DFT results

formula	space group	case	method	remark	result
Hf2CuBi2	I4/mmm	-	r2SCAN+rVV10	-	bulk modulus 51 GPa
Zr4Ni2In5(100)	P2/m	treated as non-magnetic	r2SCAN meta-GGA	-	surface energy 1.17 J/m2
Zr2SnGeSbTe	P4mm	-	r2SCAN meta-GGA	-	density 7.52 g/cm³; energy above competing phases 30 meV/atom; cohesive energy 4.59 eV/atom; states at Fermi level 0.20 per eV per atom
Cr8PaSn7GeAs7O48	Cmm2	-	r2SCAN+U	the magnetic order is undecided	largest atomic moment 2.45 μB; magnetisation 0.09 T; lead of parallel spins over the best other order -1 meV per magnetic atom
RbBa2PO3NF	P21/c	-	r2SCAN meta-GGA	-	calculated band gap 3.96 eV
CdZrO3	R-3	-	r2SCAN meta-GGA	-	mean surface energy of the equilibrium shape 1.03 J/m²; share of the equilibrium shape on its main form of face 33 %; flatness of the equilibrium shape 1.72; elongation of the equilibrium shape 1; sphericity of the equilibrium shape 0.90; formation energy of a 5 nm particle -2.599 eV per atom
La2Se3	Pnma	-	r2SCAN+rVV10	-	net moment 0.00 μB/atom
LiCuAl2Se4	I-4	-	DD-r2SCANH with spin-orbit coupling	-	calculated band gap 3.48 eV